First-principles data

Crystal	System	Functional	Remark	Result
clean Ge(111)-2×2 with adatoms	reaction SbH3(g) → SbH2* + H* (dissociative adsorption; SbH2 goes to the Ge adatom and H to the Ge rest atom) at an adatom and the nearest rest atom (bare Ge and bare Ge), 1.66 nm² cell	transition-state theory on rev-vdW-DF2//r2SCAN+rVV10	r2SCAN+rVV10 missed its lab check on barriers; a barrierless path may exist; a lower path may exist	log rate (base 10, s⁻¹ per free site) with the gas at 1 Torr as the initial state, at 300 °C 1.5; log rate (base 10, s⁻¹ per free site) with the gas at 1 Torr as the initial state, at 400 °C 1.6; log rate (base 10, s⁻¹ per free site) with the gas at 1 Torr as the initial state, at 500 °C 1.7; lg(k/s⁻¹), adsorbed state → TS, at 300 °C 8.5; lg(k/s⁻¹), adsorbed state → TS, at 400 °C 8.9; lg(k/s⁻¹), adsorbed state → TS, at 500 °C 9.1
SiO2(101) surface (α-cristobalite) bearing 4.9 OH/nm² as single silanols	reaction O-Co(C5H5)* + MeOH → O-Co(OMe)* + CpH (co-reactant's ligand exchange; following O-H* + CoCp2 → O-Co(C5H5)* + CpH; the grafted Co is bonded to one O and one OH of the surface), 1.63 nm² cell	transition-state theory on r2SCAN+rVV10	this method missed its lab check on barriers; a spin crossing wasn't calculated; the products lie above the transition state; the reference surface isn't in its lowest form; the reference surface relaxed to a lower form	log rate (base 10, s⁻¹ per free site) with the gas at 1 Torr as the initial state, at 100 °C 1.2; log rate (base 10, s⁻¹ per free site) with the gas at 1 Torr as the initial state, at 200 °C 1.0; log rate (base 10, s⁻¹ per free site) with the gas at 1 Torr as the initial state, at 300 °C 1.0; log rate (base 10, s⁻¹ per free site) with the gas at 1 Torr as the initial state, at 400 °C 1.0